DFT results

With r2SCAN+rVV10, we obtain for Pca2₁ ZrO$_2$ with La on 6.25% and Mo on 3.12% of the cation sites (stress-free, one quasi-random Zr29La2MoO64 cell) a density (ρ) of 6.055 g/cm3 and an effective polar optical phonon frequency of 281 cm^-1.
Calculations on wurtzite-type Al$_{0.67}$Sc$_{0.33}$N with yttrium substituted on 8.33% of the cation sites ((0001) film at +2% biaxial strain, one quasi-random Al28Sc16Y4N48 cell) with r2SCAN+rVV10 yield a density (ρ) of 3.563 g/cm3, an effective polar phonon frequency for E ⊥ c of 565 cm^-1 and an effective polar phonon frequency for E ∥ c of 423 cm^-1.
With r2SCAN+rVV10, we obtain for polar orthorhombic (Pca21) HfO$_2$ with Sb on 18.8% of the cation sites and compensating vacancies on 4.69% of the O sites (stress-free, one quasi-random Hf26Sb6O61 cell) a density (ρ) of 9.596 g/cm3 and an effective polar optical phonon frequency of 286 cm^-1.
With r2SCAN+rVV10, we obtain for polar orthorhombic (Pca21) ZrO2 with Ce on 6.25% of the cation sites ((111) film at +3% biaxial strain, one quasi-random Zr30Ce2O64 cell) a density (ρ) of 5.898 g/cm3 and an effective polar optical phonon frequency of 252 cm^-1.
With rev-vdW-DF2, we obtain for solid In2(C10H22N2O2)(Me)4 (C10H22N2O2 has SMILES CC(C)(C)N([O-])CCN([O-])C(C)(C)C) (molecular crystal, space group C2/c, 2 formula units per primitive cell, hypothetical packing copied from the Ga analogue) (remark: the real compound may be bridged, and far less volatile) a D$_{calc}$ of 1.662 g/cm3 and a cell edge length parallel to the unique axis of 7.739 angstrom.
Calculations on polar orthorhombic (Pca21) ZrO2 ((101) film at +2% biaxial strain) with r2SCAN+rVV10 yield a density (ρ) of 5.901 g/cm3 and an effective polar optical phonon frequency of 285 cm^-1.
Calculations on Sr-doped tetragonal (P42/nmc) Hf$_{0.5}$Zr$_{0.5}$O$_2$ with Sr on 3.12% of cation sites and compensating vacancies on 1.56% of O sites (clamped to the polar phase's (001) plane at -3% biaxial strain, in its own lowest orientation, one quasi-random Zr16Hf15SrO63 cell) with r2SCAN+rVV10 yield a density (ρ) of 8.291 g/cm3 and an effective polar optical phonon frequency of 205 cm^-1.
With r2SCAN+rVV10, we obtain for P42/nmc-phase Hf$_{0.5}$Zr$_{0.5}$O$_2$ (tetragonal) (clamped to the polar phase's (001) plane at -2% biaxial strain, in its own lowest orientation, one quasi-random Hf16Zr16O64 cell) a density (ρ) of 8.373 g/cm3 and an effective polar optical phonon frequency of 184 cm^-1.
Calculations on monoclinic (P21/c) HfO2 with Zr on 50% of the cation sites, with the dopants filling adjacent cation planes in turn, normal to the polar phase's a axis (stress-free, Hf16Zr16O64 cell) with r2SCAN+rVV10 yield a density (ρ) of 8.001 g/cm3 and an effective polar optical phonon frequency of 348 cm^-1.
Calculations on the P21/c monoclinic phase of ZrO$_2$ with Ca dopants at 6.25% of cation sites and charge-neutralizing O vacancies at 3.12% of sites (stress-free, one quasi-random Zr30Ca2O62 cell) with r2SCAN+rVV10 yield a density (ρ) of 5.580 g/cm3 and an effective polar optical phonon frequency of 343 cm^-1.
Calculations on amorphous Ti$_{35}$Al$_{15}$N$_{50}$ (a-Ti$_{35}$Al$_{15}$N$_{50}$) (without spin) with RPBE on rescaled r2SCAN cells (remark: not checked against measurements; a learned potential made the glass) yield a mass per unit volume of 4.02 g/cm3.
Calculations on polar orthorhombic (Pca21) HfO2 with Al on 12.5% of the cation sites, Ti on 6.25% of the cation sites and compensating vacancies on 3.12% of the O sites (stress-free, one quasi-random Hf26Al4Ti2O62 cell) with r2SCAN+rVV10 (remark: the polar phase is strongly distorted) yield a density (ρ) of 9.338 g/cm3 and an effective polar optical phonon frequency of 269 cm^-1.
Calculations on randomly distributed Si vacancies in MoSi$_2$ (space group I4/mmm, #139) (3.2 per 100 lattice sites, or 5% of the Si sites) with DFT (PBEsol) yield a D$_{calc}$ of 6.28 g/cm3 and a relative volume difference from the pristine crystal with the same number of sites (uncertain by 0.5 percentage points or more) of -0.7 %.
With r2SCAN+rVV10, we obtain for polar orthorhombic (Pca21) HfO2 with Al on 6.25% of the cation sites and compensating vacancies on 1.56% of the O sites ((111) film at +2% biaxial strain, one quasi-random Hf30Al2O63 cell) a density (ρ) of 9.960 g/cm3 and an effective polar optical phonon frequency of 286 cm^-1.
With r2SCAN+rVV10, we obtain for Pca2₁ HfO$_2$ with La on 12.5% and Nb on 12.5% of the cation sites (stress-free, one quasi-random Hf24La4Nb4O64 cell) a density (ρ) of 9.393 g/cm3 and an effective polar optical phonon frequency of 266 cm^-1.
With rev-vdW-DF2, we obtain for solid Sc(C5Me5)2(CH2SiMe3) (CH2SiMe3 has SMILES C[Si](C)(C)[CH2-]) (molecular crystal, space group P21/c, 4 formula units per primitive cell) a D$_{calc}$ of 1.143 g/cm3 and a cell edge length parallel to the unique axis of 11.152 angstrom.